{"compound": "orthorhombic ZnCuSb₂", "space_group": "Amm2", "method": "DFT (PBEsol)", "remark": "without LO-TO splitting", "highest zone-center phonon [cm-1]": 222}
{"compound": "NbRuIrCo", "space_group": "Pmmm", "system": "-1.6% biaxial strain in the (001) plane", "method": "HSE06 hybrid DFT", "calculated band gap [eV]": 0.00}
{"compound": "Cu2HgSnSTe3", "space_group": "Cm", "system": "at 1.5 GPa", "method": "HSEsol", "volume [Å³/atom]": 26.3}
{"compound": "cubic NaBa₄B₃N₆", "space_group": "Im-3m", "method": "LAK", "formation energy [eV/atom]": -1.21}